First-principles data

PET-MAD-S 1.6 (machine-learned potential) run on Pd5PbSb (P4/mmm) (remark: without LO-TO splitting) finished: highest zone-center phonon = 200 cm-1
DFT (PBEsol) run on NbNi₂Al₅ (#139) (remark: without LO-TO splitting) finished: highest zone-center phonon = 371 cm-1
MACE-MPA-0 (machine-learned potential) run on NaKSe (#67) (remark: without LO-TO splitting) finished: highest zone-center phonon = 201 cm-1
SevenNet-l3i5 (machine-learned potential) run on Mg₆Co₄ZnCdSi₄ (#8) (remark: without LO-TO splitting) finished: highest zone-center phonon = 330 cm-1
DFT (PBEsol) run on Sc₈ZrN₆ (#148) (remark: without LO-TO splitting) finished: highest zone-center phonon = 544 cm-1
DFT (PBEsol) run on Mn₂V₃GaS₈ (#166) (remark: not the ground state; without LO-TO splitting) finished: highest zone-center phonon = 359 cm-1
DFT (PBEsol) run on TlRbLa2O4 (P-6m2) (remark: without LO-TO splitting) finished: highest zone-center phonon = 425 cm-1
HSE03 run on TiWN (#129) (remark: without LO-TO splitting) finished: highest zone-center phonon = 661 cm-1
HSEsol run on SrPdSn₂ (#63) (remark: without LO-TO splitting) finished: highest zone-center phonon = 199 cm-1
MACE-MPA-0 (machine-learned potential) run on V5RuGe2 (P-4m2) (remark: without LO-TO splitting) finished: highest zone-center phonon = 231 cm-1
PET-OMAD-S (machine-learned potential) run on Al₅PAs₃Sb (#44) (remark: without LO-TO splitting) finished: highest zone-center phonon = 407 cm-1
hybrid DFT (HSE06) run on Sc₂AsSe (#59) (remark: without LO-TO splitting) finished: highest zone-center phonon = 275 cm-1
PET-OMat-S (machine-learned potential) run on LiMn₂Rh₃ (#123) (remark: without LO-TO splitting) finished: highest zone-center phonon = 450 cm-1
PET-MAD-S 1.6+D3(BJ) (machine-learned potential) run on AgAuSiSSe2 (P21) (remark: doubtful: it relaxed to a cell whose proportions differ from the given one's by over 8%; without LO-TO splitting) finished: highest zone-center phonon = 513 cm-1
MACE-MPA-0 (machine-learned potential) run on Cs₂MnF₂Cl₄ (#139) (remark: without LO-TO splitting) finished: highest zone-center phonon = 576 cm-1
PET-OMat-S (machine-learned potential) run on CuAg₃ (#221) (remark: without LO-TO splitting) finished: highest zone-center phonon = 173 cm-1